Al1 Cd1 Cl4 [P-1], electrons by HSE06 + SOC → (S²σ/τ)_max at T = 300 K 3.4 ×10¹⁰ W/(m K² s), (S²σ/τ)_max at T = 600 K 8.3 ×10¹⁰ W/(m K² s), (S²σ/τ)_max at T = 900 K 11 ×10¹⁰ W/(m K² s)
Ag1 Al1 P2 S6 [C2], electrons by r2SCAN + SOC → peak thermoelectric power factor per relaxation time at 300 K for a thermopower magnitude of 100 μV/K or more 2.7 ×10¹⁰ W/(m K² s)